DFT results

N on C's site with added H near the interface of nitrided SiO2 on the polar faces of 4H-SiC, 6.4 Å into the 4H-SiC from interface 1, the Si face, (0001), of 4H-SiC against nitrided SiO2 / r2SCAN (remark: one site in one model; its depth differs with its charge; not checked against measurements) / H binding energy, interstitial reference 4.9 Å into the 4H-SiC (positive = bound), p-type limit with E_F at the 4H-SiC VBM -0.40 eV